DFT results

compound  symmetry  case  theory  remark  result  measured
CaGeSi$_{4}$  P-3m1  -  r²SCAN  -  formation energy -0.21 eV/atom  -
ordered SnTe$_{0.8}$Se$_{0.2}$  I4/m  -  HSE  without spin-orbit coupling  calculated band gap 0.00 eV  -
PdCs$_{2}$C$_{2}$  P-3m1  -  HSE  -  calculated least direct gap 2.65 eV  -
Bi$_{3}$YTe$_{6}$  R-3m  temperature: 900, bands: hse06, carriers: holes, doping: 19  AMSET without the carriers' screening of phonons (r²SCAN's bands fitted to HSE06's, with spin-orbit coupling)  -  Seebeck coefficient with 10¹⁹ holes per cm³ at 900 K by AMSET 112 μV/K; peak power factor with holes at 900 K by AMSET 5.3 μW/(cm K²); peak power factor with holes at 900 K by AMSET along the best axis 5.6 μW/(cm K²); ratio of the best axis's peak power factor with holes at 900 K by AMSET to the worst axis's at that doping 1.2; peak figure of merit with holes at 900 K for an assumed lattice 0.36  -
KSbO$_{2}$  Pbcm  gap: G0W0  the Bethe-Salpeter equation (on r²SCAN's bands, from G0W0's gap)  -  calculated photon energy of the first bright exciton (counted from G0W0's gap) 3.68 eV  -
LiNb2Pd  P4/nmm  -  r²SCAN  -  net magnetic moment 0.00 μB/atom  -
BC$_{2}$N  R3m  -  r²SCAN  -  bulk modulus 408 GPa  BC2N (cubic): bulk modulus 282 GPa (298 K, extrapolated to zero pressure, X-ray diffraction compression)
ZnBe4Te5  P3m1  -  r²SCAN  -  bulk modulus 57 GPa  -
Ta$_{6}$O$_{5}$N$_{2}$  I4/mmm  -  r²SCAN  -  density 12.79 g/cm³; energy above competing phases 193 meV/atom; cohesive energy 7.41 eV/atom; states at Fermi level 0.09 per eV per atom  -
P$_{2}$Se$_{3}$  P2$_{1}$/c  temperature: 600, bands: hse06, doping: 21  r²SCAN's bands fitted to HSE06's (with spin-orbit coupling)  -  band gap of the bands used, in HSE06 with spin-orbit coupling, negative for an overlap 2.47 eV  -
MnNdB$_{4}$ (110)  Pbam  -  r²SCAN  -  work function 3.16 eV  -
PbSr$_{2}$ (331)  Fm-3m  -  r²SCAN  -  surface energy 0.52 J/m2  -
Mg5Ga3  I4/mcm  -  r²SCAN  -  formation energy -0.12 eV/atom  -
Cu3Ga2VO6  Cmcm  -  r²SCAN+U  -  bulk modulus 168 GPa  -
NaLiMgSiS4  Pc  -  r²SCAN+rVV10  -  formation energy -1.32 eV/atom  -
SnGe$_{2}$N$_{4}$  R-3m  -  HSE06+D3  -  calculated least direct gap 3.12 eV; density 6.63 g/cm³; energy above competing phases 74 meV/atom  -